Calculated properties

Q: What does HSE06 on r²SCAN geometries give for a Zn atom (bonded to 5 O at 1.97 to 2.13 Å) in amorphous InGaZnO4 quenched at 3 K/ps (pristine, quenched model 4) (remark: such values missed their lab check; a learned potential made the glass; the sign means little, as η is near 1)?
A: The quadrupole coupling C_Q of ⁶⁷Zn is 14.0 MHz.

Q: What does HSE06 on r²SCAN geometries give for a Zn atom (bonded to 3 O and 1 H; to 4 O without the defect; 1.79 Å from the defect) at an O vacancy holding one H (charge +1; as H on metal; the missing O was bonded to 1 In and 3 Zn; nearest metals Zn at 1.9 Å, Zn at 2.0 Å, In at 2.3 Å, Zn at 2.4 Å and Zn at 3.1 Å) in amorphous ternary oxide containing indium and zinc in a mole ratio of 1 to 3 (remark: such values missed their lab check; a learned potential made the glass)?
A: The quadrupole coupling C_Q of ⁶⁷Zn is 23.0 MHz.